## Cs2MgC2O6 (No. 166)
PBEsol results
remark: doubtful: it relaxed to a cell whose proportions differ from the given one's by over 8%
Debye temperature derived from elastic moduli: 267.6 K

## CdAl4As4Te (R3m)
PBEsol results
Debye temperature derived from elastic moduli: 305.0 K

## Sb2OSeS (No. 1)
PBEsol results
Debye temperature derived from elastic moduli: 182.8 K

## ScPbIO6 (No. 149)
HISS results
Debye temperature derived from elastic moduli: 355.7 K

## Zr2AuGa (P4/mmm)
PBEsol results
Debye temperature derived from elastic moduli: 279.1 K

## HfZrAg (No. 107)
PBEsol results
Debye temperature derived from elastic moduli: 267.5 K

## CsYTe2 (No. 164)
PBEsol results
Debye temperature derived from elastic moduli: 173.6 K

## Rb2AlH5 (No. 123)
PBEsol results
Debye temperature derived from elastic moduli: 322.6 K

## MgScPtZn (F-43m)
PBEsol results
Debye temperature derived from elastic moduli: 296.5 K

## GaAl4As5 (No. 82)
PET-MAD-S 1.6 (machine-learned potential) results
Debye temperature derived from elastic moduli: 367.8 K

## CsRhSe2 (P-3m1)
PBEsol results
Debye temperature derived from elastic moduli: 245.9 K

## hexagonal close-packed Ti
r²SCAN results
Debye temperature derived from elastic moduli: 435.3 K
expt.: Debye temperature = 420 K (hcp, determined near 4 K)